Simulation summary

[DFT (r2SCAN)] CuNi2InS4 in I-42m: calculated density = 4.68 g/cm3, cohesive energy = 3.92 eV/atom